Simulation summary

crystal & symmetry & case & method & remark & result \\
\hline
AlIr₃V₂ & No. 123 & aluminum-site zinc (Zn_Al), site fraction 1/4 & r²SCAN+SOC & - & density of states within about 0.4 eV of the Fermi level 0.781 states/eV per atom \\
Ga₇CuBa₂ & No. 35 & gallium-site indium (In_Ga) (site 2 of 5), site fraction 1/21 & HSE12s & doubtful & density of states within about 0.4 eV of the Fermi level 0.302 states/eV per atom \\
Sr3Ag9Zn2 & Immm & Ca substituting for Sr (16-fold site), 11.1% Ca & HSE06 & - & density of states within about 0.4 eV of the Fermi level 0.333 states/eV per atom \\
WTaS₃Se & No. 6 & - & HSE06+D3(BJ) & - & density of states within about 0.4 eV of the Fermi level 0.303 states/eV per atom \\
MnCo2Sn & Fm-3m & Zn substituting for Co, 1 in 16 & r²SCAN & - & density of states within about 0.4 eV of the Fermi level 0.402 states/eV per atom; spin polarisation near the Fermi level 12.69 %; largest spin moment on one atom 3.546 μB \\
Hf₄C₃O & No. 65 & - & r²SCAN & - & density of states within about 0.4 eV of the Fermi level 0.215 states/eV per atom \\
Rh₃MgB & No. 38 & neutral magnesium on the rhodium site (Mg_Rh) (14-fold site), 30 atoms per supercell & HSE03 & - & density of states within about 0.4 eV of the Fermi level 0.488 states/eV per atom \\
CoMoTiHf & No. 216 & neutral vacant titanium site (Va_Ti), 32 atoms per supercell & v2-sregTM & - & density of states within about 0.4 eV of the Fermi level 0.978 states/eV per atom; spin polarisation near the Fermi level -7.74 %; net spin moment of the cell 2.698 μB; largest spin moment on one atom 0.550 μB \\
SnPb₃Zr₅ & No. 193 & - & GGA-PBEsol & - & density of states within about 0.4 eV of the Fermi level 0.613 states/eV per atom \\
Zn₂IrSr & No. 194 & - & r²SCAN & - & density of states within about 0.4 eV of the Fermi level 0.503 states/eV per atom \\
Cu3Au-type Pt₃Ti & - & platinum-site lead (Pb_Pt), site fraction 1/24 & r²SCAN & - & density of states within about 0.4 eV of the Fermi level 0.891 states/eV per atom \\
NiCoScGe₂ & No. 119 & neutral scandium on the germanium site (Sc_Ge), 25 atoms per supercell & GGA-PBEsol & - & density of states within about 0.4 eV of the Fermi level 0.750 states/eV per atom; net spin moment of the cell 0.000 μB; largest spin moment on one atom 0.000 μB \\